DFT results

WHfO4 (Imm2) | optB86b-vdW (remark: doubtful: it includes the strain energy of another functional's geometry) | heat of formation -2.43 eV atom⁻¹
Cu₃NaSSe (P3m1) | PET-OMAD-S (machine-learned potential) | heat of formation -0.32 eV atom⁻¹
SnZn₂SiSbP₃ (P1) | DFT-PBEsol | heat of formation -0.15 eV atom⁻¹
zirconium titanium tungsten carbide (Zr₂Ti₃WC₆) (P4/mmm) | DFT (LDA) (remark: doubtful: it includes the strain energy of another functional's geometry) | heat of formation -0.76 eV atom⁻¹
LiZnAs (lithium zinc arsenide) (R-3m) | rVV10 | heat of formation -0.36 eV atom⁻¹
KHBr₂ (C2/c) | DFT (LDA) (remark: doubtful: it includes the strain energy of another functional's geometry) | heat of formation -1.24 eV atom⁻¹
Ta₄Ti₄Se₃S (I4mm) | r2SCAN+D3(BJ)-ATM | heat of formation -0.92 eV atom⁻¹
rubidium aluminum hydride (Rb₂AlH₅) (P4/mmm) | SCAN | heat of formation -0.33 eV atom⁻¹
NbFe₂ intermetallic (I4/mmm) | RPA@PBEsol (remark: doubtful: it includes the strain energy of another functional's geometry) | heat of formation -0.01 eV atom⁻¹ [expt.: NbFe2 (P63/mmc): formation enthalpy = -14.7 kcal/mol, or -0.212 eV/atom (298 K)]
HfNbN (Cmmm) | DFT-PBEsol | heat of formation -1.16 eV atom⁻¹
IrAg₅ intermetallic (Cmmm) | DFT-r2SCAN | heat of formation 0.26 eV atom⁻¹
Li2ZnSiS4 (Pmn21) | DFT-PBEsol | heat of formation -1.04 eV atom⁻¹
LaZn₂GaAl intermetallic (Imm2) | rMS-RPBEl (remark: doubtful: it includes the strain energy of another functional's geometry) | heat of formation -0.51 eV atom⁻¹
MgTiPdIn intermetallic (F-43m) | PET-MAD-S 1.6 (machine-learned potential) | heat of formation -0.34 eV atom⁻¹
SrCa4Mg (P4/mmm) | GAM | heat of formation 0.00 eV atom⁻¹
strontium beryllium antimonide (Sr₂BeSb₂) (Cmc2₁) | DFT-PBEsol | heat of formation -0.70 eV atom⁻¹
magnesium manganese oxide (MgMnO₂) (P4/mmm) | DFT-PBEsol (remark: not the ground state) | heat of formation -2.00 eV atom⁻¹
TaCu2Al (P4mm) | MACE-MPA-0 (machine-learned potential) | heat of formation -0.14 eV atom⁻¹
HgMg3S2Te2 (R3m) | DFT-PBEsol | heat of formation -0.88 eV atom⁻¹
TaRu₅ intermetallic (Cmmm) | DFT (LDA) (remark: doubtful: it includes the strain energy of another functional's geometry) | heat of formation -0.07 eV atom⁻¹
SrLa₂YRu intermetallic (P4/mmm) | TM | heat of formation -0.04 eV atom⁻¹
BaIrNiGa intermetallic (R3m) | DFT-r2SCAN | heat of formation -0.36 eV atom⁻¹
zirconium cobalt germanide (Zr₂CoGe) (P2₁/m) | r2SCAN+rVV10 | heat of formation -0.61 eV atom⁻¹
MgZnS2 (Cm) | DFT-r2SCAN | heat of formation -1.32 eV atom⁻¹
cesium rubidium calcium antimonide (CsRbCa₂Sb₂) (P4mm) | PET-OMat-S (machine-learned potential) | heat of formation -0.81 eV atom⁻¹
calcium molybdenum oxide (Ca₃MoO₆) (R-3) | DFT-r2SCAN | heat of formation -2.94 eV atom⁻¹
Hg₄Se₃Te (Cm) | DFT-PBEsol | heat of formation -0.18 eV atom⁻¹
Y₂CuGa intermetallic (P4/mmm) | DFT-HSE06 (remark: doubtful: it includes the strain energy of another functional's geometry) | heat of formation -0.47 eV atom⁻¹
La₄Se₃SCl₄ (Pm) | DFT-r2SCAN | heat of formation -2.57 eV atom⁻¹
Zn2SnPbSb4 (I-4) | DFT-r2SCAN | heat of formation -0.07 eV atom⁻¹
barium platinum selenide (Ba₂PtSe) (P4/mmm) | DFT-PBEsol | heat of formation -1.28 eV atom⁻¹
lutetium gold silicide (LuAuSi) (P6₃mc) | DFT-PBEsol | heat of formation -0.82 eV atom⁻¹